formula  case  method  remark  C_Q(¹⁷O) [MHz]  ηQ
reduced-density amorphous InGaZnO4 (ρ = 5.53 g cm⁻³)  O atom (bonded to 2 In and 1 Ga; to 3 In and 1 Zn without the defect; 2.13 Å from the defect) at an O vacancy (charge +2; the missing O was bonded to 3 In and 1 Ga; nearest metals In at 1.7 Å, Ga at 2.5 Å, In at 2.5 Å, In at 2.6 Å and Zn at 3.0 Å)  r2SCAN  such values missed their lab check; a learned potential made the glass; includes a lasting rearrangement of the glass  2.16  0.21